Simulation summary

Crystal; Symmetry; Functional; Result; measured
ordered CoGe0.4Si0.6; P4/mmm; PBE; "density of states within about 0.2 eV of the Fermi energy 0.614 states/eV per atom; spin polarization near the Fermi level -24.89 %; highest spin magnetic moment among all atomic sites 0.588 Bohr magnetons"; -
Cu; -; LDA; "density of states within about 0.2 eV of the Fermi energy 0.287 states/eV per atom; mean Fermi speed 11.19 10⁵ m/s; directionally averaged bare plasma frequency 9.301 eV; (ρλ)_avg over directions 6.396 10⁻¹⁶ Ω m²"; plasma energy 9.3 eV (optical constants)
AuAlNI; R3m; rev-vdW-DF2; "density of states within about 0.2 eV of the Fermi energy 0.332 states/eV per atom; mean Fermi speed 6.351 10⁵ m/s"; -
Ti4WC5; R-3m; revPBE; density of states within about 0.2 eV of the Fermi energy 0.238 states/eV per atom; -